Task: estimate the HSE12s result for strontium nickelate in Pm-3m, cubic.
Answer: electronic density of states near the Fermi level (within about 0.4 eV) 0.208 states/eV per atom and maximum local spin moment 1.312 μB

Task: estimate the DFT (LDA) result for Au4MnSc in P4/mmm, tetragonal.
Answer: electronic density of states near the Fermi level (within about 0.4 eV) 0.388 states/eV per atom, near-EF spin polarization 0.95 % and maximum local spin moment 3.848 μB

Task: estimate the mBEEF result for AlIr4Si2SnSr4 in I4mm, tetragonal.
Answer: electronic density of states near the Fermi level (within about 0.4 eV) 0.507 states/eV per atom and excess enthalpy over a mechanical mixture of P4mm Sr2Ir2AlSi and P4mm Sr2Ir2SnSi 4.014 meV/atom

Q: What does BEEF-vdW give for Al3GaTa6Zn2 in C2, monoclinic?
A: The electronic density of states near the Fermi level (within about 0.4 eV) is 0.435 states/eV per atom.

Task: estimate the DFT-r2SCAN result for CdSi in Cmcm, orthorhombic.
Answer: electronic density of states near the Fermi level (within about 0.4 eV) 0.306 states/eV per atom

Task: estimate the DFT-HSE06 result for BiInSn in Cm, monoclinic.
Answer: electronic density of states near the Fermi level (within about 0.4 eV) 0.475 states/eV per atom

Task: estimate the DFT-r2SCAN result for Li4Ta5W in Cmmm, orthorhombic.
Answer: electronic density of states near the Fermi level (within about 0.4 eV) 0.702 states/eV per atom, highest Gamma-point phonon wavenumber of the calculated cell 413.4 cm⁻¹ and excess enthalpy over a mechanical mixture of I4/mmm Ta3Li2 and I4/mmm W3Li2 -46.50 meV/atom

Q: What does rev-vdW-DF2 give for Ba2SrCu3O6 in C2/m (remark: doubtful: the average over energy may be far from the value at the Fermi level itself, and can even change the other way)?
A: The electronic density of states near the Fermi level (within about 0.4 eV) is 0.275 states/eV per atom.